Calculated properties

With r2SCAN+rVV10, we obtain for the (11-22) surface plane of copper phosphide (Cu3P) (No. 194) a surface energy σ of 0.8 J/m2.
Calculations on the (02-21) surface plane of Li-Sr-Bi compound Li3Sr2Bi (No. 166) with r2SCAN+rVV10 yield a work function φ of 2.9 eV.
Calculations on the (0001) surface of K2TaSe2 (P63/mmc) with r2SCAN+rVV10 yield a surface energy σ of 0.4 J/m2.
With r²SCAN, we obtain for zirconium osmium phosphide (ZrOsP) (No. 189) a formation energy of -1.0 eV atom⁻¹.
With r²SCAN, we obtain for the (001) surface plane of BaPbCo2Fe2F12 (No. 9) (remark: may be polar) a surface energy σ of 0.5 J/m2.
Calculations on sodium lead vanadium oxide (NaPbVO5) (No. 15) with r2SCAN+U yield a net spin moment of 0.0 μB per atom.
With r²SCAN, we obtain for the (11-3) surface plane of SrCaMgTeO6 (No. 7) a surface energy σ of 1.4 J/m2.
Calculations on Si39C41 (No. 82) (ion: Cu, by: interstitial, directions: 1) with a search for hops corrected in HSE06 (with a learned potential, which alone relaxed some or all structures) (remark: here with no correction for the supercell's size) yield a lowest barrier to long-range interstitial Cu migration with the HSE06 hybrid functional of 2.07 eV.
Calculations on strontium gallium oxide (SrGa2O4) (No. 82) (ion: H, by: interstitial, directions: 3) with a search for hops corrected in HSE06 (with a learned potential, which alone relaxed some or all structures) yield a HSE06-calculated migration energy E_m for 3D diffusion of H_i of 0.76 eV.
With r²SCAN, we obtain for magnesium niobium oxide (MgNb2O5) (No. 63) a modulus of rigidity (G) of 65 GPa and a Young modulus of 172 GPa.
Calculations on rubidium copper telluride (RbCuTe) (No. 194) with HSE06 with spin-orbit coupling yield an E_g,dir − E_g (HSE06+SOC) of 0.00 eV and a decrease in the HSE06 bandgap on including SOC of 0.18 eV.
Calculations on the (0001) surface of Ca2Mg4P3Cl3 (P-3) with r²SCAN yield an ionisation energy of 5.7 eV.
Calculations on Rb2BeO2 (P21/c) with r²SCAN yield a formation energy of -1.9 eV atom⁻¹.
With r²SCAN, we obtain for calcium nickel arsenide (CaNiAs) (No. 62) a K_0 of 88 GPa.
Calculations on the (111) surface plane of Hf-Re compound HfRe (No. 221) with PBEsol yield a work function φ of 4.0 eV.
With r2SCAN+rVV10, we obtain for La4YON4 (R-3m) a modulus of rigidity (G) of 76 GPa and a Young modulus of 193 GPa.
With r2SCAN+rVV10, we obtain for ordered Pb2Zr0.5Ti0.5O6 (No. 14) a formation energy of -1.8 eV atom⁻¹.
Calculations on the (0001) surface plane of titanium aluminum carbide (Ti4Al2C3) (No. 164) (slab: large) with BEEF-vdW, on RPBE's structures yield a BEEF-vdW hydrogen adsorption energy E_ads of 0.01 eV, a BEEF-vdW nitrogen adsorption energy E_ads of -1.52 eV and a BEEF-vdW adsorption energy of H relative to that of N of 1.53 eV.
Calculations on the (01-12) surface of CaSe (R-3m) with r²SCAN yield an ionisation energy of 5.6 eV.
With r²SCAN, we obtain for sodium zinc tantalum fluoride (NaZn2Ta2F15) (No. 13) a net spin moment of 0.0 μB per atom.
Calculations on a neutral Ag vacancy in AgCrSe2 (R3m) with r2SCAN+rVV10 yield a net moment change per monovacancy (ΔM_vac) of 0.23 μB.
Calculations on tantalum tungsten nitride (Ta3W8N18) (No. 38) with r²SCAN yield a volume of 11 Å^3/atom.
Calculations on HPO3 (No. 4) with r2SCAN+U+rVV10 yield a calculated direct band gap of 6.92 eV.
With r²SCAN, we obtain for the (-112) surface plane of Bi8In3IrTa3AsO28 (No. 1) (remark: may be polar) a surface energy σ of 0.8 J/m2.
With r2SCAN+rVV10, we obtain for aluminum tin sulfide (Al2SnS4) (No. 70) a formation energy of -1.0 eV atom⁻¹.
With r2SCAN+rVV10, we obtain for lutetium magnesium hafnium telluride (Lu2MgHfTe6) (No. 162) a formation energy of -1.2 eV atom⁻¹.
With r²SCAN, we obtain for VP2O7 (No. 43) a density of 2.91 g/cm^3, an E_hull (compound itself excluded from the hull) of 25 meV atom⁻¹ and an atomisation energy per atom of 5.54 eV atom⁻¹.
Calculations on tantalum germanide (Ta2Ge3) (No. 139) with r²SCAN yield a modulus of rigidity (G) of 37 GPa and a Young modulus of 103 GPa.
Calculations on Na2ZrTeO6 (R3) with r²SCAN yield a formation energy of -2.2 eV atom⁻¹.
With r²SCAN, we obtain for V6TcRh (I4/mmm) a formation energy of -0.3 eV atom⁻¹.
With DD-r2SCANH with spin-orbit coupling, we obtain for ordered RbMg0.5Cd0.5F3 (No. 123) a calculated bandgap of 10.1 eV.
With r²SCAN, we obtain for a neutral vacancy on the gallium sublattice (V_Ga) in defect chalcopyrite CoGa2S4 (Ga-rich) an E_form of 4.1 eV.